non-crystalline In–Ga–Zn oxide with [In]:[Ga]:[Zn] = 1:2:1, O atom (bonded to 1 In, 2 Ga and 1 Zn; 2.88 Å from the defect) at an O vacancy (charge +2; the missing O was bonded to 3 Ga; nearest metals Ga at 2.5 Å, Ga at 2.7 Å, Ga at 3.3 Å, Zn at 3.3 Å and Zn at 3.4 Å) by HSE06 on r²SCAN geometries (remark: such values missed their lab check; a learned potential made the glass; includes a lasting rearrangement of the glass; the sign means little, as η is near 1) => ¹⁷O NMR quadrupolar coupling parameter C_Q -3.22 MHz
InGaZnO4 (amorphous, quench rate = 270 K/ps), O atom (bonded to 1 In, 1 Ga and 2 Zn; 2.74 Å from the defect) at interstitial H (charge +1; as a hydroxyl; nearest metals In at 2.6 Å, In at 2.7 Å, In at 2.8 Å, Ga at 2.8 Å and Zn at 2.9 Å) by HSE06 on r²SCAN geometries (remark: such values missed their lab check; a learned potential made the glass; includes a lasting rearrangement of the glass) => ¹⁷O NMR quadrupolar coupling parameter C_Q 4.83 MHz
amorphous In-Zn oxide (In:Zn = 1:5), O atom (bonded to 1 In and 3 Zn at 2.00 to 2.08 Å), defect-free, quenched sample 2 by LAK on r²SCAN geometries (remark: such values missed their lab check; a learned potential made the glass) => ¹⁷O NMR quadrupolar coupling parameter C_Q 1.61 MHz
amorphous In-Ga-Zn oxide (In:Ga:Zn = 1:1:2), O atom (bonded to 1 Ga and 2 Zn at 1.83 to 1.99 Å), defect-free, quenched sample 5 by HSE06 on r²SCAN geometries (remark: such values missed their lab check; a learned potential made the glass) => ¹⁷O NMR quadrupolar coupling parameter C_Q 5.47 MHz
Ga2O3 in the amorphous state, O atom (bonded to 3 Ga; 3.29 Å from the defect) at interstitial H (charge +1; as a hydroxyl; nearest metals Ga at 2.5 Å, Ga at 2.6 Å, Ga at 2.6 Å, Ga at 3.2 Å and Ga at 3.3 Å) by DFT (r2SCAN) (remark: such values missed their lab check; a learned potential made the glass; the sign means little, as η is near 1) => ¹⁷O NMR quadrupolar coupling parameter C_Q 4.68 MHz, EFG asymmetry parameter η 0.90
non-crystalline In–Ga–Zn oxide with [In]:[Ga]:[Zn] = 2:2:1, O atom (bonded to 1 In, 1 Ga and 2 Zn at 1.87 to 2.47 Å), defect-free, melt-quenched sample 4 by r²SCAN with semicore states (remark: such values missed their lab check; a learned potential made the glass) => ¹⁷O NMR quadrupolar coupling parameter C_Q 3.83 MHz
non-crystalline In–Ga–Zn oxide with [In]:[Ga]:[Zn] = 3:1:2, O atom (bonded to 3 In; 3.93 Å from the defect) at an O vacancy holding one H (charge -1; as H on metal; the missing O was bonded to 4 In; nearest metals In at 1.9 Å, In at 2.0 Å, In at 2.3 Å, In at 2.3 Å and Ga at 3.5 Å) by LAK on r²SCAN geometries (remark: such values missed their lab check; a learned potential made the glass; metals trap two of the electrons, and in HSE06 such forms are almost never as stable as charge +1) => ¹⁷O NMR quadrupolar coupling parameter C_Q 4.83 MHz
a-In-Zn-O (cation ratio In:Zn = 1:1), O atom (of a hydroxyl; neighbours In at 2.15 Å (which has 6 O), In at 2.23 Å (5 O), In at 2.43 Å (5 O); H at 0.976 Å; 0.98 Å from the defect) at interstitial H (charge -1; as a hydroxyl; nearest metals In at 2.6 Å, In at 2.6 Å, Zn at 2.7 Å, In at 2.7 Å and Zn at 2.7 Å) by LAK on r²SCAN geometries (remark: such values missed their lab check; a learned potential made the glass; the structure isn't a minimum in HSE06; it may ionize in a larger cell; metals trap two of the electrons, and in HSE06 such forms are almost never as stable as charge +1; includes a lasting rearrangement of the glass) => ¹⁷O NMR quadrupolar coupling parameter C_Q -5.98 MHz, EFG asymmetry parameter η 0.45
non-crystalline In–Ga–Zn oxide with [In]:[Ga]:[Zn] = 1:3:6, O atom (bonded to 4 Zn; 3.28 Å from the defect) at interstitial H (charge +1; as a hydroxyl; nearest metals Zn at 2.5 Å, Zn at 2.5 Å, In at 2.7 Å, Ga at 2.9 Å and Zn at 3.0 Å) by LAK on r²SCAN geometries (remark: such values missed their lab check; a learned potential made the glass; the structure isn't a minimum in HSE06) => ¹⁷O NMR quadrupolar coupling parameter C_Q -2.37 MHz
non-crystalline In–Ga–Zn oxide with [In]:[Ga]:[Zn] = 2:1:2, O atom (bonded to 3 In at 2.08 to 2.11 Å), defect-free, melt-quenched sample 2 by DFT (r2SCAN) (remark: such values missed their lab check; a learned potential made the glass; the sign means little, as η is near 1) => ¹⁷O NMR quadrupolar coupling parameter C_Q -3.81 MHz, EFG asymmetry parameter η 0.96
non-crystalline In–Ga–Zn oxide with [In]:[Ga]:[Zn] = 3:1:1, O atom (bonded to 2 In, 1 Ga and 1 Zn; to 2 In and 1 Ga without the defect; 2.77 Å from the defect) at interstitial H (charge +1; as a hydroxyl; nearest metals Zn at 2.5 Å, In at 2.7 Å, Zn at 2.7 Å, In at 2.8 Å and Zn at 2.8 Å) by LAK on r²SCAN geometries (remark: such values missed their lab check; a learned potential made the glass) => ¹⁷O NMR quadrupolar coupling parameter C_Q 2.70 MHz
a-Ga-Zn-O (cation ratio Ga:Zn = 2:1), O atom (bonded to 1 Ga and 2 Zn; 3.73 Å from the defect) at an O vacancy holding two H (charge +2; as one H on metal and a hydroxyl; the missing O was bonded to 3 Ga; nearest metals Ga at 1.6 Å, Ga at 2.0 Å, Ga at 2.7 Å, Ga at 3.4 Å and Ga at 3.4 Å) by DFT (r2SCAN) (remark: such values missed their lab check; a learned potential made the glass; includes a lasting rearrangement of the glass) => ¹⁷O NMR quadrupolar coupling parameter C_Q 5.07 MHz, EFG asymmetry parameter η 0.75